Simulation summary

We ran TPSS on Ta2Nb4C3 (Cm) and found that its density of states within about 0.2 eV of the Fermi level is 0.293 states/eV per atom.

We ran DFT-LDA on ZrTi2CrC4 (C2/m) (+1% biaxial strain in the (001) plane) and found that its density of states within about 0.2 eV of the Fermi level is 0.484 states/eV per atom, its spin polarisation near the Fermi level is 34.83 % and its largest spin moment on one atom is 0.958 μB.

We ran DFT (PBE) on HgZnSTe (R3m) and found that its density of states within about 0.2 eV of the Fermi level is 0.057 states/eV per atom.

We ran PW91 on L12 AuCu3 (Pm-3m) (at 12 GPa) and found that its density of states within about 0.2 eV of the Fermi level is 0.251 states/eV per atom.

When trigonal PtSeTe (P3m1) (under 2 GPa) is calculated with vdW-DF2 (remark: doubtful: it relaxed to a cell whose proportions differ from the given one's by over 8%), the density of states within about 0.2 eV of the Fermi level is 0.335 states/eV per atom and the mean Fermi velocity is 4.371 10⁵ m/s.

We ran DFT (PBE) on tetragonal Y2SmO4Cl (P4/mmm) and found that its density of states within about 0.2 eV of the Fermi level is 0.601 states/eV per atom, its spin polarisation near the Fermi level is 100 % and its largest spin moment on one atom is 4.972 μB.

When tetragonal VTaC2 (P4/mmm) (under 5 GPa) is calculated with DFT (PBEsol), the density of states within about 0.2 eV of the Fermi level is 0.481 states/eV per atom and the mean Fermi velocity is 5.396 10⁵ m/s.

We ran DFT (PBEsol) on a sheet of MoZrTaS6 and found that its density of states within about 0.2 eV of the Fermi level is 0.572 states/eV per atom and its largest spin moment on one atom is 0.001 μB.

When Zr5CN4 (R-3m) (at 6 GPa) is calculated with PW91, the density of states within about 0.2 eV of the Fermi level is 0.321 states/eV per atom.

When MoReS2Se2 (P3m1) (at 4.5 GPa) is calculated with optB88-vdW, the density of states within about 0.2 eV of the Fermi level is 0.508 states/eV per atom.

When B1 cadmium selenide is calculated with DFT (PBE) (remark: doubtful), the density of states within about 0.2 eV of the Fermi level is 0.172 states/eV per atom.

We ran optB88-vdW on hexagonal ZrWSe4 (P-6m2) (lattice parameters set to WMoSe4 values) and found that its density of states within about 0.2 eV of the Fermi level is 0.285 states/eV per atom.

When monoclinic Co3TiHfGeSi3 (Pm) (applied [010]–[001] shear of +2.25%) is calculated with DFT (PBEsol), the density of states within about 0.2 eV of the Fermi level is 0.626 states/eV per atom, the energy relative to the unstrained cell is 1.513 meV/atom and the shear stress is 1.613 GPa.

When ZrTiPt2Si4 (Pm) (+0.75% biaxial strain in the (010) plane) is calculated with MS2, the density of states within about 0.2 eV of the Fermi level is 0.336 states/eV per atom.

We ran DFT (PBEsol) on tetragonal NbVO4 (I-4m2) and found that its density of states within about 0.2 eV of the Fermi level is 0.567 states/eV per atom, its spin polarisation near the Fermi level is 89.86 %, its largest spin moment on one atom is 1.617 μB and its energy relative to the Cm structure is 18.65 meV/atom.

We ran DFT (PBEsol) on tetragonal Pt3Co3Fe2 (P-4m2) (applied [001]–[100] shear of +1.5%) and found that its density of states within about 0.2 eV of the Fermi level is 0.842 states/eV per atom, its spin polarisation near the Fermi level is -43.10 %, its largest spin moment on one atom is 2.954 μB, its energy relative to the unstrained cell is 1.264 meV/atom and its shear stress is 2.117 GPa.